First-principles data

Compound, Space group, Method, Result
monoclinic SnAg₃Y₂Te₆, #12, r2SCAN+rVV10, closest Ag–Te contact distance 2.87 Å; closest Sn–Te contact distance 3.07 Å; closest Y–Te contact distance 3.07 Å
rhombohedral Sc₈PTe₄S₃, #166, DFT (r2SCAN), closest Sc–P contact distance 2.58 Å; closest Sc–S contact distance 2.60 Å; closest Sc–Te contact distance 2.98 Å
monoclinic UCrLi₂S₄, #10, DFT (r2SCAN), closest Cr–S contact distance 2.53 Å; closest Li–S contact distance 2.61 Å; closest U–S contact distance 2.69 Å
tetragonal Pd₇ScTe₂, #139, DFT (r2SCAN), closest Pd–Te contact distance 2.69 Å; nearest-neighbour spacing d(Pd–Pd) 2.80 Å; closest Sc–Pd contact distance 2.80 Å
tetragonal Al₂V₂Ti, #127, DFT (r2SCAN), nearest-neighbour spacing d(Al–Al) 2.50 Å; closest V–Al contact distance 2.53 Å; closest Ti–Al contact distance 2.72 Å
tetragonal Ag₆LaSi₂, #123, DFT (r2SCAN), nearest-neighbour spacing d(Si–Si) 2.35 Å; closest Ag–Si contact distance 2.59 Å; nearest-neighbour spacing d(Ag–Ag) 2.89 Å; closest La–Si contact distance 3.26 Å
PrRh2B2C, I4/mmm, DFT (r2SCAN), closest B–C contact distance 1.50 Å; closest Rh–B contact distance 2.21 Å; closest Pr–C contact distance 2.73 Å
trigonal IrTiCaO₆, #163, DFT (r2SCAN), closest Ir–O contact distance 1.93 Å; closest Ti–O contact distance 1.96 Å; closest Ca–O contact distance 2.37 Å
monoclinic YHoNa₂Se₄, #10, r2SCAN+rVV10, closest Ho–Se contact distance 2.85 Å; closest Y–Se contact distance 2.86 Å; closest Na–Se contact distance 2.99 Å
monoclinic RhCr, #12, DFT (r2SCAN), closest Cr–Rh contact distance 2.62 Å
tetragonal Bi₂SnPd₉, #123, DFT (r2SCAN), nearest-neighbour spacing d(Pd–Pd) 2.81 Å; closest Pd–Sn contact distance 2.81 Å; closest Pd–Bi contact distance 2.88 Å
tetragonal Zn₃Pt₁₂Ge, #123, DFT (r2SCAN), closest Pt–Zn contact distance 2.74 Å; closest Pt–Ge contact distance 2.75 Å; nearest-neighbour spacing d(Pt–Pt) 2.75 Å
corundum-type chromia, -, r2SCAN+U, closest Cr–O contact distance 1.97 Å
tetragonal Al₂CoV, #123, DFT (r2SCAN), closest Co–Al contact distance 2.43 Å; closest V–Al contact distance 2.71 Å
tetragonal PdZr₄As, #124, DFT (r2SCAN), nearest-neighbour spacing d(As–As) 2.76 Å; nearest-neighbour spacing d(Pd–Pd) 2.76 Å; closest Zr–As contact distance 2.84 Å
tetragonal SnAg₂Cl₄, #141, r2SCAN+rVV10, closest Ag–Cl contact distance 2.64 Å; closest Sn–Cl contact distance 2.82 Å